DFT results

tetragonal As₂Ba₂Hg₃O₂ (I4/mmm)
functional: DFT-PBEsol
remark: doubtful
DOS within ~0.2 eV of EF: 0.109 states/eV per atom

orthorhombic ordered ZnS₀.₂₅Se₀.₅Te₀.₂₅ (Ama2)
functional: GLLB-SC
calculated Eg: 2.0 eV

MgSiO3 (Cm)
functional: DFT-PBE
electron effective mass: 0.43 m_0

orthorhombic AlO₄Ta (Cmmm), under an applied pressure of 9 GPa
functional: DFT-PBEsol
remark: without LO-TO splitting
maximum zone-center phonon frequency (no LO-TO splitting): 886 cm-1